Computed values

ThAg2As2 (space group P63/mmc) by hybrid DFT (HSE06) → calculated VBM–CBM gap 0.00 eV
Al$_2$LiN$_4$V (space group Pmn2$_1$, no. 31) by hybrid DFT (HSE06) → calculated VBM–CBM gap 3.84 eV
N$_5$Nb$_2$Ta (space group Cmcm, no. 63) by hybrid DFT (HSE06) → calculated VBM–CBM gap 1.79 eV
AgRbSb$_4$Zn (space group F222, no. 22) by hybrid DFT (HSE06) → calculated VBM–CBM gap 0.00 eV